DFT results

According to DFT (r2SCAN), the (110) surface of Rb2NaCrF6 in Fm-3m (8.9 Å film) has an electron affinity of 2.45 eV.

At the BEEF-vdW level, the GaNbHf2 (110) surface in P4/mmm (12.1 Å film) (remark: doubtful: it includes the strain energy of another functional's geometry) shows a surface energy of 1.89 J/m².

According to DFT (PBEsol), IrGe2 in Fm-3m has a density of states within about 0.4 eV of the Fermi level of 0.441 states/eV per atom.

According to HISS, a free-standing 2D crystal of ordered InSe0.5S0.5 in Imm2 (1 layer) has a computed smallest direct gap of 2.988 eV and a hole mass (harmonic mean over directions) of 4.285 m_e.